- bare Ir(111), ordered monolayer of the carboxylic acid C11H5F17O2 (R-COOH → RCOO* + ½ H2, R = 1H,1H,2H,2H-perfluorodecyl), 3.14 molecules per nm², 2 per cell: rev-vdW-DF2 (remark: not checked against measurements) work function of the surface without the monolayer 5.79 eV